Calculated properties

| Compound | Space group | Functional | Remark | Calculated direct gap E_g^dir [eV] | observed |
|---|---|---|---|---|---|
| K2Ge2O5 | P-43m | HSE | - | 5.20 | - |
| Na4BaBi2 | R-3m | HSE | - | 0.67 | - |
| LiBi3O6 | R-3 | HSE | - | 3.11 | - |
| Fe3(HPO4)2(OH)5·2H2O | P1 | r²SCAN+U+rVV10 | - | 2.77 | - |
| ν-DyBO3 | - | HSE | 4f levels left out | 7.26 | - |
| Na3ScO2N6 | C2/m | HSE | - | 5.11 | - |
| WLi2S4 | P-42c | r²SCAN | - | 2.68 | - |
| CdIn2Se4 | P-42m | HSE | - | 1.82 | smallest direct gap 1.73 eV (α, absorption edge) |